Calculated properties

r2SCAN+rVV10 run on amorphous Al₂O₃ network, reaction Al-O + NH3 → Al-NH2 + H-O of one molecule with one Al-O bond, attack on Al bonded to 4 O, cleaving one 1.75 Å bond to O that bridges 2 Al at 141°, site chosen for low product energy (remark: this method missed its lab check on reaction energies; a learned potential made the glass; other bonds change too; the search is unsure in glasses with a metal; the molecule splits at another bond first; the attacked bond doesn't fully break) finished: ΔE_rxn (vs. free molecule + empty glass, negative = favourable) = -0.24 eV
ωB97M-V/SMD//B3LYP-D4 run on aqueous-phase scission of the Si-O linkage by H₂F₃⁻ in the Si(CH₃)(OH)₂-OSiH₃ cluster representing an organosilicate low-κ dielectric, associative pathway, 3 additional explicit waters, etchant concentration 1 mol/L (remark: this method missed its lab check) finished: effective activation Gibbs energy at 25 °C (maximum rise above the lowest preceding minimum, reactants included) = 51.7 kJ/mol, log10 of the per-bond transition state theory rate in s⁻¹ at 25 °C in 1 M etchant = 3.7, log_10 of the second-order transition-state theory rate constant per bond in M⁻¹ s⁻¹ (25 °C, dilute limit) = 3.7
optB88-vdW//r2SCAN+rVV10 run on methylated amorphous SiO₂ with 2.8 Si-CH₃/nm² and 1.4 OH/nm² (model of SiOCH), dichlorobis(cyclopentadienyl)hafnium adsorbed, simulation cell cross-section 1.45 nm² (remark: not checked against measurements; one patch of a glass that a learned potential made; the slab may have a lower form) finished: E_ads of the molecule (negative = bound) = -1.07 eV
ωB97M-V/SMD//B3LYP-D4 run on reaction of the F⁻ anion with InF₂(H₂O)–OIn(OH)₂(H₂O) (model compound for In₂O₃) that cleaves the In–O linkage in water, 3 added explicit waters, c(etchant) = 1 mol/L, via initial addition of the new group to the metal (remark: this method missed its lab check; includes the metal's uptake of water; the metal may hold too few waters; forms with a further bridge, which can be much lower, were left out) finished: electronic energy change on forming the reactant complex from the isolated reactants = -141.2 kJ/mol, electronic energy of the first transition state (In-F bond formation) relative to the separated reactants = -115.9 kJ/mol, electronic energy of the uncleaved intermediate with a new non-water group attached to the metal, relative to the sum of the isolated reactant energies = -162.8 kJ/mol, ΔE(TS2, In–O cleavage) relative to separated reactants = -113.4 kJ/mol, electronic energy change from the isolated reactants to the product complex = -113.8 kJ/mol